Calculated properties

Calculations on Y on Al's site next to Zr on Al's site in α-Al2O3 (space group R-3c) (charge 0, spin 1/2, about C3 symmetry, nucleus: O with 3 Al at 1.83 to 1.98 Å and 1 Zr at 2.05 Å, 2.05 Å from the atom with the most spin, mean of 3 alike) with DFT-HSE06 (remark: the sign means little, as η is near 1) yield a quadrupole coupling eQVzz/h of ¹⁷O of 2.63 MHz and a field-gradient asymmetry η of 0.91.

Calculations on O3-based thermal ALD of ruthenium from [Ru(η⁵-2,4-Me2C5H5)2] on Ru(10-11) (doses: 10 Pa for 2 s then 100 Pa for 10 s, with 5 s purges, dmpd: 2,4-dimethylpentadienyl) with a mean-field microkinetic model on r²SCAN+rVV10//rev-vdW-DF2 (worse than guessing on published processes) (remark: this model missed its lab check; the model has no sink for the precursor's carbon, so any that stays limits growth; saturation is unsure, as dense layers rebuild the surface) yield a lowest temperature of the ALD window (scanned from 50 to 400 °C) of 225 °C.

With r²SCAN+rVV10, we obtain for a Cl atom (in Cl3HW; bonded to W; Cl-W 2.32 Å; one of 2 alike) of the adsorbed product of the step O-WCl4* + AlHMe2 → O-WHCl3* + AlMe2Cl (earlier: WCl5 binds at O-H and loses Cl as HCl) on α-cristobalite SiO2(101) with 4.9 single silanols per nm² (coverage 0.61 per nm²) (remark: the product may have lower forms) a height above the adsorbate-free surface's top heavy atom of 1.2 Å.

With RPBE, we obtain for Mo at the Ir(111)‖3C-SiC(111) coincidence interface, SiC being Si-terminated (1 solute per 0.77 nm², 4:3 surface unit cell match, twist angle 30°, SiC strain 1.9% and 1.9%) (remark: the same calculation in r2SCAN missed its lab check; an idealized interface, with no sites tried inside the SiC; the conductor would break within itself first) a Rice-Wang change in the work of separation per solute atom (negative if embrittling) (solute on the Ir fracture surface) of -0.26 eV.

Calculations on the adsorbed product of the step Pt(MeCp)Me3 → C9H15Pt* + H* (Pt(MeCp)Me3 dissociates at a C-H bond of the ring's methyl) on (111) surface of platinum with 25% of its fcc hollows occupied by oxygen in a 2×2 superstructure (surface coverage 0.94 nm⁻²) with r²SCAN on r²SCAN+rVV10 geometries (remark: the program warned about the relaxation's electronic state; the product may have lower forms) yield a work function with the adsorbate of 4.33 eV.

Calculations on a single Os atom adsorbed on graphene with transition-state theory on rev-vdW-DF2 (remark: the same calculation in r2SCAN+rVV10 missed its lab check on barriers; the prefactor is assumed, and may be tenfold off) yield a rate per path of hopping in the easiest direction (25 °C) of 560000 s⁻¹, a rate per path of hopping in the easiest direction (100 °C) of 1.8e+07 s⁻¹, a rate per path of hopping in the easiest direction (250 °C) of 1e+09 s⁻¹ and a rate per path of hopping in the easiest direction (400 °C) of 1.1e+10 s⁻¹.

Calculations on a C atom (bonded to 2 H, N and C; one of 2 alike) of intact adsorbed HNEt2 on amorphous HfO2 with 6.7 OH per nm² (coverage 0.84 per nm²) with PBEsol ΔSCF on r²SCAN+rVV10 geometries (remark: its lab check passed, but had no case like this; one small patch, and a learned potential made the glass) yield a core-level C 1s binding energy (from the vacuum level of the adsorbate-free surface, calibrated to one measured line) of 290.29 eV.

With DD-r²SCAN, we obtain for Cr replacing Cd in zinc-blende cadmium(II) telluride (space group F-43m, cubic) (spin magnetic moments of 4 and 5 μB in charge states 0 and -1, respectively) (remark: such values missed their lab check) a vertical emission energy if radiative (electron capture at charge 0) of 0.18 eV, a vertical photoionization energy (electron release from charge -1) of 0.51 eV, a vertical emission energy if radiative (hole capture at charge -1) of 1.29 eV and a vertical photoionization energy (hole release from charge 0) of 1.62 eV.

Calculations on Cl_i defect in an MIM stack, Ru(0001)/a-Al2O3/Ru(0001) (separation of 2.0 Å from the electrode's top atomic plane facing interface 1, areal concentration 10.5×10¹³ cm⁻²) with DFT-PBEsol (remark: one site in one model; not checked against measurements) yield a formation energy at the electrode's Fermi level (against Cl2 molecules) of -2.52 eV.

Calculations on an O atom (bonded to 1 In and 3 Zn; to 1 In and 2 Zn without the defect; 2.93 Å from the defect) at interstitial H (charge -1; as a hydroxyl; nearest metals Ga at 2.3 Å, Zn at 2.5 Å, Zn at 3.0 Å, In at 3.2 Å and Zn at 3.4 Å) in amorphous In-Ga-Zn oxide (In:Ga:Zn = 1:3:2) with LAK on r²SCAN geometries (remark: such values missed their lab check; a learned potential made the glass; metals trap two of the electrons, and in HSE06 such forms are almost never as stable as charge +1) yield a quadrupole coupling C_Q of ¹⁷O of -2.61 MHz.

With HSE06 on r²SCAN geometries, we obtain for gallium(III) antimonide (space group F-43m, cubic) (sheared along [110] on (001), cell otherwise free to relax) (remark: the same calculation in r2SCAN missed its lab check) an ideal shear strength (estimated at r2SCAN's peak strain) of 8.79 GPa.

Calculations on one sulfur atom incorporated on the silicon sublattice of ScSi at 5.4 Å below the scandium-terminated (010) face (axes c < a < b) with BEEF-vdW on rescaled rev-vdW-DF2 geometries (remark: the same calculation in rev-vdW-DF2 missed its lab check on pure metals; run without spin, though it may be magnetic) yield a substitution energy (S taken from gaseous H2S minus H2, Si returned to solid Si) of -0.36 eV.